Compound, Symmetry, Functional, Result
Fe3IBr7, P1, r2SCAN+U+rVV10, mdh* 3.6 mₑ; valence-band effective DOS at 300 K 1.7e+20 cm^-3; VB1–VB2 splitting in the spin channel of the VBM 0.04 eV
VMoS4, P-6m2, r2SCAN+rVV10, theoretical band-gap energy 0.00 eV